At the r²SCAN level, CdNi₂Mg₅Sm₂ [No. 83] shows a formation energy of -0.19 eV/atom.

According to r²SCAN, Ga₃Rh₂La [No. 191] has a net magnetic moment of 0.00 μB/atom.

At the r2SCAN+rVV10 level, Sr₂SeS [No. 166] shows a volume of 28.8 Å³/atom.

According to r²SCAN, LiRuZn2 [Fm-3m] has a shear modulus of 42 GPa and a Young's modulus of 114 GPa.

At the r²SCAN level, ScEu₂SbO₆ [No. 12] shows a largest atomic moment of 6.74 μB, a magnetisation of 1.26 T and a lead of parallel spins over the best other order of 3 meV per magnetic atom.

According to r2SCAN+U, Mn2InSbO6 [R3] has a net magnetic moment of 0.00 μB/atom.

At the r²SCAN level, Eu2Rh3IrAs4 [P-4m2] shows a bulk modulus of 88 GPa.

According to r²SCAN, Rb2ScGaF6 [Fm-3m] has a formation energy of -3.23 eV/atom.

At the r²SCAN level, Mg₂GdN₂ [No. 164] shows a bulk modulus of 122 GPa.

At the rev-vdW-DF2 level, NbTaPdS₆ [No. 8] shows a formation energy of -0.91 eV/atom.

According to r²SCAN, Ga₃Gd₅ [No. 140] has a largest atomic moment of 7.34 μB, a magnetisation of 0.00 T, a size of the spin polarisation at Fermi level of 0.0 % and a lead of parallel spins over the best other order of -13 meV per magnetic atom.

At the r²SCAN level, tetragonal BaO2 [I4/mmm] (no spin) shows a computed least direct gap of 2.69 eV.

At the r²SCAN level, IrLaLiO₅ [No. 2] shows a volume of 11.6 Å³/atom.

At the r2SCAN+rVV10 level, CuK₂P [No. 63] shows a density of 2.82 g/cm³, an energy above competing phases of -30 meV/atom and a cohesive energy of 2.81 eV/atom.

At the HSEsol level, RbAs [No. 19] shows a formation energy of -0.49 eV/atom.

According to r²SCAN, Be₄CoRe [No. 216] has a density of 8.52 g/cm³, an energy above competing phases of 127 meV/atom, a cohesive energy of 4.76 eV/atom and a states at Fermi level of 0.42 per eV per atom.